Computed values

At the r2SCAN+rVV10 level, Sn2Nb2O7 (space group Cc) shows a total magnetic moment per atom of 0.00 Bohr magnetons per atom.

According to HSE06, Ag8AuTa7F48 (space group C2/m) has a calculated energy gap of 1.96 eV.

According to r2SCAN, NaCoTiO4 (space group P-1) has a ΔEf of -2.33 eV per atom.

At the r2SCAN level, BaCaPd4Si4 (space group P4/mmm) (face: (0 0 1)) shows a surface energy of the most stable (001) termination of 0.51 J/m^2 and a work function of the most stable (001) termination of 2.34 eV.